DFT results

[r2SCAN+D3(BJ)] LaBiO2Br2 [P4mm, no. 99]: median energy of the optical transitions = 6.603 eV
[PBEsol+DMFT] Rb3Mn2Br7 [I4/mmm, no. 139] (remark: not the ground state): largest lasting moment of a d shell in the paramagnet = 4.856 μB, largest instantaneous moment of a d shell = 4.870 μB